DFT results

formula & space group & system & theory & remark & isotropic ¹⁷⁷Hf hyperfine coupling a [MHz] & axial ¹⁷⁷Hf hyperfine coupling b (A∥ = a + 2b) [MHz] \\
\hline
HfO2 & Pca21 & Mg on Hf's site next to Mg on Hf's site, charge -1, spin 1/2, about C1 symmetry, nucleus: Hf with 7 O at 2.04 to 2.30 Å, 2.3 Å from the atom with the most spin & PBEsol on HSE06 geometries & this charge is never the stable one; the electron may be partly the host's own; the isotropic part lacks core polarization & -6.45 & -0.36 \\